First-principles data

Within r2SCAN, the (101) surface of reidite (ZrSiO4) (I4_1/a, #88) (top layer ZrO, then O, from the bulk band edges) is found to have an ionization potential of 6.50 eV. a murdochite-type Ni6MnO8(100) slab (Fm-3m, #225) (top layer O, then Ni4O2, from the bulk band edges) was studied in HSE06, where its ionization potential equals 6.33 eV. Within HSE06, a Ca4V2O9(10-10) slab (P-3c1, #165) (top layer 2 Ca, then O, from the bulk band edges) is found to have an ionization potential of 4.40 eV. Within r2SCAN, the (001) surface of Ge(SeO3)2 (P21/c) (ending in O over Se, from the bulk band edges) is found to have an ionization potential of 7.38 eV. Within r2SCAN, a K2SnCl4·H2O(001) slab (Pnma, #62) (top layer half a layer of Cl, then H (out of HO), Sn, O (out of HO), H, half a layer of Cl, 2 K, 2 Cl, 2 Cl, 2 K, 2 Cl, H, HO, Sn, Sn, HO, H, 2 Cl and 2 K, from the bulk band edges) is found to have an ionization potential of 6.23 eV. Within r2SCAN, a SrGe2B2O8(101) slab (Pnma, #62) (top layer 2 O, then Sr, from the bulk band edges) is found to have an ionization potential of 7.09 eV. a CaBiCuSe3(10-1) slab (P2_1/m, #11) (top layer Ca, then Se, from the bulk band edges) was studied in HSE06, where its ionization potential equals 4.04 eV. Within HSE06, a La2Al4O9(010) slab (Pbam, #55) (top layer La, then 2 O and Al, from the bulk band edges) is found to have an ionization potential of 4.83 eV. Within r2SCAN+rVV10, the (11-1) surface of K3DyAs2S8 (C2/c) (ending in half a plane of K over half a plane of K, half a plane of K and S, from the bulk band edges) (remark: 4f levels left out) is found to have an ionization potential of 4.39 eV. a Ni3Se4O10Cl2(010) slab (C2/m, #12) (top layer 3 O, then Ni, from the bulk band edges) was studied in r2SCAN+U, where its ionization potential equals 6.80 eV. Within r2SCAN, a rutile MgF2(101) slab (top layer F, then Mg, from the bulk band edges) is found to have an ionization potential of 9.41 eV. a Eu4OBr6(10-10) slab (P6_3mc, #186) (top layer Br, then 2 Br, from the bulk band edges) was studied in HSE06, where its ionization potential equals 5.07 eV. a BaAl2O4(10-10) slab (P6_322, #182) (top layer Ba2O2, then Al2O, from the bulk band edges) was studied in r2SCAN, where its ionization potential equals 5.10 eV. an InAl2P3(010) slab (Cc, #9) (top layer InAlP, then P, from the bulk band edges) was studied in r2SCAN, where its ionization potential equals 5.74 eV. an Y3MnGaS7(10-10) slab (P6_3, #173) (top layer half a layer of Mn, then S, from the bulk band edges) was studied in HSE06, where its ionization potential equals 5.55 eV. a HgCN2(010) slab (P2_1/c, #14) (top layer CN2, then Hg, from the bulk band edges) was studied in r2SCAN+rVV10, where its ionization potential equals 6.70 eV. a SrRuO4(101) slab (I4_1/a, #88) (top layer O, then O, Ru and O, from the bulk band edges) was studied in r2SCAN, where its ionization potential equals 6.69 eV. a BaSrTiSe4(010) slab (P2_1/m, #11) (top layer Se, then BaSrTiSe2, from the bulk band edges) was studied in HSE06, where its ionization potential equals 6.22 eV. The (100) surface of cubic perovskite KMnF3 (Pm-3m) (ending in KF over MnF2, from the bulk band edges) was studied in r2SCAN+U, where its ionization potential equals 4.50 eV. The (010) surface of alpha-Cu3V2O8 (P-1) (ending in O (out of VO2) over VO (out of VO2) and CuO, from the bulk band edges) was studied in HSE06, where its ionization potential equals 9.30 eV. a Sr3ZnTa2O9(0001) slab (P-3m1, #164) (top layer half a layer of Zn, then Sr, from the bulk band edges) was studied in HSE06, where its ionization potential equals 5.61 eV. a BaMgBiF(102) slab (P4/nmm, #129) (top layer MgF, then Bi, from the bulk band edges) was studied in r2SCAN+rVV10, where its ionization potential equals 3.73 eV. Within r2SCAN+rVV10, the (100) surface of Ba2Ca2Bi2O (I4/mmm) (ending in Ba2Ca2Bi2O over Ba2Ca2Bi2O, from the bulk band edges) is found to have an ionization potential of 3.46 eV. Within HSE06, a MgCdO2(10-17) slab (R-3m, #166) (top layer half a layer of O, then Mg, from the bulk band edges) is found to have an ionization potential of 6.44 eV. Within r2SCAN, a MgZnO2(010) slab (Pmc2_1, #26) (top layer ZnO, then MgO, from the bulk band edges) is found to have an ionization potential of 6.65 eV. The (121) surface of BeCdSn2As4 (I-4) (ending in half a plane of As over Sn, from the bulk band edges) was studied in HSE06, where its ionization potential equals 4.88 eV. The (101) surface of K2PO3F (Pnma) (ending in F over F, from the bulk band edges) was studied in HSE06, where its ionization potential equals 7.12 eV. a La7Mo7O30(11-20) slab (R-3, #148) (top layer O, then O and La, from the bulk band edges) was studied in HSE06, where its ionization potential equals 4.93 eV. an Y7ScO12(110) slab (C2/c, #15) (top layer YO3, then Y2O3, from the bulk band edges) was studied in r2SCAN, where its ionization potential equals 5.05 eV. Within r2SCAN, a Cu2Al2Se3S(110) slab (C2, #5) (top layer S, then Al, from the bulk band edges) is found to have an ionization potential of 5.47 eV. Within r2SCAN, a Sr9Cu2Zn4O14(20-1) slab (C2/m, #12) (top layer O, then O and Sr, from the bulk band edges) is found to have an ionization potential of 4.65 eV. Within r2SCAN, a Sc2Si9B36C(20-1) slab (Cm, #8) (top layer 2 Sc, then Si, from the bulk band edges) is found to have an ionization potential of 4.88 eV.